{"formula": "low-density a-InGaZnO4 (ρ = 5.53 g/cm³)", "case": "O atom (bonded to 1 In, 1 Ga and 1 Zn; to 2 In and 1 Zn without the defect; 3.59 Å from the defect) at an O vacancy holding one H (charge -1; as H on metal; the missing O was bonded to 3 In and 1 Zn; nearest metals Zn at 2.1 Å, In at 2.3 Å, In at 2.5 Å, In at 2.5 Å and In at 2.8 Å)", "xc": "HSE06 on r2SCAN geometries", "remark": "such values missed their lab check; a learned potential made the glass; it may ionize in a larger cell; metals trap two of the electrons, and in HSE06 such forms are almost never as stable as charge +1", "quadrupole coupling C_Q of ¹⁷O [MHz]": 3.69}
{"formula": "amorphous In-Ga-Zn-O (In:Ga:Zn = 1:3:6)", "case": "O atom (bonded to 2 Ga and 1 Zn; 3.78 Å from the defect) at an O vacancy (charge +2; the missing O was bonded to 2 Ga and 1 Zn; nearest metals Ga at 2.0 Å, Zn at 2.5 Å, Zn at 3.1 Å, Ga at 3.2 Å and Zn at 3.4 Å)", "xc": "DFT (r2SCAN)", "remark": "such values missed their lab check; a learned potential made the glass; includes a lasting rearrangement of the glass", "quadrupole coupling C_Q of ¹⁷O [MHz]": 3.48, "field-gradient asymmetry η": 0.69}
{"formula": "amorphous indium gallium oxide with an atomic In:Ga ratio of 2:1", "case": "O atom (bonded to 3 In and 1 Ga; 2.49 Å from the defect) at an O vacancy with one H 4.3 Å away (charge -1; as H on metal; the missing O was bonded to 2 In and 1 Ga; the metals nearest to the vacant site are In at 1.8 Å, In at 2.0 Å, In at 2.2 Å, In at 2.3 Å and In at 3.8 Å)", "xc": "LAK on r2SCAN geometries", "remark": "such values missed their lab check; a learned potential made the glass; it may ionize in a larger cell; metals trap two of the electrons, and in HSE06 such forms are almost never as stable as charge +1; the sign means little, as η is near 1", "quadrupole coupling C_Q of ¹⁷O [MHz]": -0.83}
{"formula": "amorphous In-Ga-Zn oxide (In:Ga:Zn = 4:1:1)", "case": "O atom (bonded to 3 In and 1 Ga; to 2 In and 1 Ga without the defect; 3.44 Å from the defect) at interstitial H (charge +1; as a hydroxyl; nearest metals Ga at 2.7 Å, In at 2.7 Å, In at 2.8 Å, In at 2.9 Å and In at 3.0 Å)", "xc": "HSE06 on r2SCAN geometries", "remark": "such values missed their lab check; a learned potential made the glass; includes a lasting rearrangement of the glass", "quadrupole coupling C_Q of ¹⁷O [MHz]": -2.30}
{"formula": "amorphous In-Ga-Zn oxide (In:Ga:Zn = 3:1:1)", "case": "O atom (bonded to 3 In and 1 Zn at 1.93 to 2.26 Å), defect-free, quenched sample 5", "xc": "r2SCAN with semicore states", "remark": "such values missed their lab check; a learned potential made the glass; the sign means little, as η is near 1", "quadrupole coupling C_Q of ¹⁷O [MHz]": -2.58}
{"formula": "amorphous gallium zinc oxide with an atomic Ga:Zn ratio of 5:1", "case": "O atom (bonded to 3 Ga; 3.08 Å from the defect) at an O vacancy holding one H (charge -1; as H on metal; the missing O was bonded to 3 Ga; nearest metals Ga at 1.8 Å, Ga at 1.8 Å, Ga at 1.9 Å, Zn at 3.6 Å and Ga at 3.6 Å)", "xc": "HSE06 on r2SCAN geometries", "remark": "such values missed their lab check; a learned potential made the glass; metals trap two of the electrons", "quadrupole coupling C_Q of ¹⁷O [MHz]": 5.59}
{"formula": "amorphous In-Ga-Zn-O (In:Ga:Zn = 2:1:3)", "case": "O atom (bonded to 3 In and 1 Zn at 1.90 to 2.28 Å), melt-quench model no. 3, without defects", "xc": "LAK on r2SCAN geometries", "remark": "such values missed their lab check; a learned potential made the glass", "quadrupole coupling C_Q of ¹⁷O [MHz]": 1.48}
{"formula": "amorphous gallium zinc oxide with an atomic Ga:Zn ratio of 1:2", "case": "O atom (bonded to 1 Ga and 2 Zn at 1.86 to 1.95 Å), melt-quench model no. 4, without defects", "xc": "LAK on r2SCAN geometries", "remark": "such values missed their lab check; a learned potential made the glass", "quadrupole coupling C_Q of ¹⁷O [MHz]": 4.04}
{"formula": "amorphous In-Ga-Zn-O (In:Ga:Zn = 5:1:3)", "case": "O atom (bonded to 4 In and 1 Zn at 2.14 to 2.57 Å), melt-quench model no. 6, without defects", "xc": "LAK on r2SCAN geometries", "remark": "such values missed their lab check; a learned potential made the glass", "quadrupole coupling C_Q of ¹⁷O [MHz]": -2.12}
{"formula": "amorphous indium gallium oxide with an atomic In:Ga ratio of 3:1", "case": "O atom (bonded to 3 In; 3.63 Å from the defect) at interstitial H (charge +1; as a hydroxyl; nearest metals In at 2.7 Å, In at 2.7 Å, In at 2.8 Å, In at 2.9 Å and In at 3.0 Å)", "xc": "HSE06 on r2SCAN geometries", "remark": "such values missed their lab check; a learned potential made the glass; includes a lasting rearrangement of the glass", "quadrupole coupling C_Q of ¹⁷O [MHz]": 4.10}
{"formula": "amorphous In-Ga-Zn-O (In:Ga:Zn = 2:2:1)", "case": "O atom (bonded to 3 In; 3.62 Å from the defect) at interstitial H (charge -1; as a hydroxyl; nearest metals In at 2.6 Å, Ga at 2.7 Å, In at 2.8 Å, Ga at 2.8 Å and In at 2.8 Å)", "xc": "DFT (r2SCAN)", "remark": "such values missed their lab check; a learned potential made the glass; metals trap two of the electrons, and in HSE06 such forms are almost never as stable as charge +1; includes a lasting rearrangement of the glass", "quadrupole coupling C_Q of ¹⁷O [MHz]": 5.25, "field-gradient asymmetry η": 0.18}
{"formula": "amorphous gallium zinc oxide with an atomic Ga:Zn ratio of 1:5", "case": "O atom (bonded to 3 Ga at 1.86 to 2.11 Å), melt-quench model no. 6, without defects", "xc": "LAK on r2SCAN geometries", "remark": "such values missed their lab check; a learned potential made the glass", "quadrupole coupling C_Q of ¹⁷O [MHz]": 3.68}
{"formula": "amorphous indium zinc oxide with an atomic In:Zn ratio of 1:3", "case": "O atom (bonded to 1 In and 3 Zn; 3.13 Å from the defect) at an O vacancy holding one H (charge -1; as H on metal; the missing O was bonded to 1 In and 3 Zn; nearest metals Zn at 1.5 Å, Zn at 1.9 Å, In at 2.2 Å, Zn at 2.7 Å and Zn at 2.9 Å)", "xc": "LAK on r2SCAN geometries", "remark": "such values missed their lab check; a learned potential made the glass; it may ionize in a larger cell; metals trap two of the electrons, and in HSE06 such forms are almost never as stable as charge +1; the sign means little, as η is near 1", "quadrupole coupling C_Q of ¹⁷O [MHz]": -2.49}
{"formula": "amorphous indium gallium oxide with an atomic In:Ga ratio of 1:5", "case": "O atom (bonded to 3 Ga at 1.87 to 2.03 Å), melt-quench model no. 8, without defects", "xc": "LAK on r2SCAN geometries", "remark": "such values missed their lab check; a learned potential made the glass", "quadrupole coupling C_Q of ¹⁷O [MHz]": 2.85}
{"formula": "amorphous In-Ga-Zn oxide (In:Ga:Zn = 5:1:6)", "case": "O atom (bonded to 4 In; to 3 In without the defect; 3.04 Å from the defect) at an O vacancy (charge 0; the missing O was bonded to 3 In; nearest metals In at 1.5 Å, In at 2.2 Å, In at 2.6 Å, In at 3.5 Å and Zn at 3.5 Å)", "xc": "LAK on r2SCAN geometries", "remark": "such values missed their lab check; a learned potential made the glass; includes a lasting rearrangement of the glass", "quadrupole coupling C_Q of ¹⁷O [MHz]": -2.91}
{"formula": "amorphous In-Ga-Zn-O (In:Ga:Zn = 1:3:2)", "case": "O atom (bonded to 1 In, 1 Ga and 2 Zn; 3.88 Å from the defect) at interstitial H (charge +1; as a hydroxyl; nearest metals Ga at 2.3 Å, Zn at 2.4 Å, Zn at 2.5 Å, Zn at 2.7 Å and Ga at 2.9 Å)", "xc": "HSE06 on r2SCAN geometries", "remark": "such values missed their lab check; a learned potential made the glass; includes a lasting rearrangement of the glass", "quadrupole coupling C_Q of ¹⁷O [MHz]": -2.90}
{"formula": "amorphous indium zinc oxide with an atomic In:Zn ratio of 5:1", "case": "O atom (bonded to 3 In and 1 Zn at 2.04 to 2.49 Å), melt-quench model no. 7, without defects", "xc": "LAK on r2SCAN geometries", "remark": "such values missed their lab check; a learned potential made the glass", "quadrupole coupling C_Q of ¹⁷O [MHz]": 2.94}
{"formula": "amorphous In-Ga-Zn-O (In:Ga:Zn = 2:3:1)", "case": "O atom (bonded to 2 In and 2 Zn; 3.97 Å from the defect) at an O vacancy (charge 0; the missing O was bonded to 2 In, 1 Ga and 1 Zn; nearest metals In at 1.9 Å, Ga at 2.2 Å, Zn at 2.4 Å, In at 2.8 Å and Ga at 3.5 Å)", "xc": "DFT (r2SCAN)", "remark": "such values missed their lab check; a learned potential made the glass", "quadrupole coupling C_Q of ¹⁷O [MHz]": 2.14, "field-gradient asymmetry η": 0.40}
{"formula": "amorphous In-Ga-Zn-O (In:Ga:Zn = 1:2:1)", "case": "O atom (bonded to 1 In, 2 Ga and 1 Zn; 3.71 Å from the defect) at an O vacancy with one H 3.9 Å away (charge -1; as H on metal; the missing O was bonded to 1 In, 2 Ga and 1 Zn; the metals nearest to the vacant site are Ga at 1.8 Å, In at 2.0 Å, In at 2.2 Å, Zn at 2.5 Å and In at 3.2 Å)", "xc": "HSE06 on r2SCAN geometries", "remark": "such values missed their lab check; a learned potential made the glass; the structure isn't a minimum in HSE06; metals trap two of the electrons, and in HSE06 such forms are almost never as stable as charge +1", "quadrupole coupling C_Q of ¹⁷O [MHz]": 4.30}
{"formula": "amorphous indium gallium oxide with an atomic In:Ga ratio of 1:2", "case": "O atom (bonded to 2 Ga at 1.76 to 1.77 Å), melt-quench model no. 7, without defects", "xc": "LAK on r2SCAN geometries", "remark": "such values missed their lab check; a learned potential made the glass", "quadrupole coupling C_Q of ¹⁷O [MHz]": -6.40}
{"formula": "amorphous In-Ga-Zn-O (In:Ga:Zn = 10:1:1)", "case": "O atom (bonded to 3 In; 2.96 Å from the defect) at an O vacancy holding one H (charge +1; as H on metal; the missing O was bonded to 4 In; nearest metals In at 2.1 Å, In at 2.1 Å, In at 2.5 Å, In at 2.9 Å and Zn at 3.7 Å)", "xc": "HSE06 on r2SCAN geometries", "remark": "such values missed their lab check; a learned potential made the glass", "quadrupole coupling C_Q of ¹⁷O [MHz]": 5.24}
{"formula": "amorphous In-Ga-Zn-O (In:Ga:Zn = 4:2:3)", "case": "O atom (bonded to 3 In and 1 Zn; 2.93 Å from the defect) at an O vacancy (charge +2; the missing O was bonded to 4 In; nearest metals In at 2.3 Å, In at 2.5 Å, In at 2.6 Å, Zn at 3.2 Å and In at 3.4 Å)", "xc": "LAK on r2SCAN geometries", "remark": "such values missed their lab check; a learned potential made the glass", "quadrupole coupling C_Q of ¹⁷O [MHz]": 2.82}
{"formula": "amorphous indium zinc oxide with an atomic In:Zn ratio of 1:2", "case": "O atom (bonded to 4 Zn; 3.60 Å from the defect) at interstitial H (charge +1; as a hydroxyl; nearest metals Zn at 2.4 Å, Zn at 2.4 Å, Zn at 2.5 Å, Zn at 2.6 Å and In at 2.8 Å)", "xc": "DFT (r2SCAN)", "remark": "such values missed their lab check; a learned potential made the glass", "quadrupole coupling C_Q of ¹⁷O [MHz]": 2.14, "field-gradient asymmetry η": 0.83}
{"formula": "amorphous indium zinc oxide with an atomic In:Zn ratio of 1:1", "case": "O atom (bonded to 2 In and 2 Zn; 3.58 Å from the defect) at interstitial H (charge -1; as H on metal; nearest metals Zn at 1.6 Å, In at 2.0 Å, Zn at 2.4 Å, Zn at 2.7 Å and Zn at 3.1 Å)", "xc": "DFT (r2SCAN)", "remark": "such values missed their lab check; a learned potential made the glass; usually not the lowest form at this charge; includes a lasting rearrangement of the glass; the sign means little, as η is near 1", "quadrupole coupling C_Q of ¹⁷O [MHz]": -2.64, "field-gradient asymmetry η": 0.92}